## monoclinic HfO2, oxygen vacancy (V(O)), net charge +1, electron spin 1/2, host O site with 3 bonds to Hf averaging 2.08 Å, symmetry close to C1
PBEsol on HSE06 geometries results
net spin magnetization summed over all Hf sites: 0.64 electrons
net spin magnetization summed over all O sites: 0.36 electrons